First-principles data

1. Langmuir–Hinshelwood step cyclo[C(C(CH2)2)CH(O)CHC(CH)CHCH](a) + O(a) → cyclo[C(C(CH2)2)CH(O)CHC(C)CHCH](a) + OH(a) over Ru(0001): rev-vdW-DF2 (remark: this method missed its lab check) activation energy E_a (reference: reactants adsorbed separately) 1.44 eV
2. c-[C(CCH)CHCH(O)CHCHCH]* + O* → c-[C(CC)CHCH(O)CHCHCH]* + OH* on Mo(111): optB88-vdW//rev-vdW-DF2 (remark: the same calculation in rev-vdW-DF2 missed its lab check) activation energy E_a (reference: reactants adsorbed separately) 1.10 eV
3. reaction Rh(EtCp)(CO)2* + O* → Rh(cyclo[C(CHCH3)CHCHCHCH])(CO)2* + OH* on Rh(111): r2SCAN+rVV10//rev-vdW-DF2 (remark: the same calculation in rev-vdW-DF2 missed its lab check; the barrier may be too low, as DFT didn't follow the whole path; the slab's lower magnetic state isn't used) activation energy E_a (reference: reactants adsorbed separately) 0.99 eV